r2SCAN gives an O atom (bonded to 3 In and 1 Zn at 1.95 to 2.30 Å) in low-density a-InGaZnO4 (ρ = 5.53 g/cm³) (sample 1, generated by quenching, no defect introduced) (remark: such values missed their lab check; a learned potential made the glass) an oxygen-17 quadrupolar coupling C_Q of 3.08 MHz and an asymmetry parameter of the nuclear quadrupole interaction of 0.66.
r²SCAN + T-matrix and Boltzmann transport gives Ag on C's site in 3C-SiC [F-43m] (charge +3, no free-carrier scattering, 1e20 defects/cm³) (remark: this method missed its lab check on dopants that give free carriers; the defect's scattering is probably a little low) a κ_L reduction at room temperature of 63 % and an increase in inverse thermal conductivity at room temperature of 3.4 m K/kW.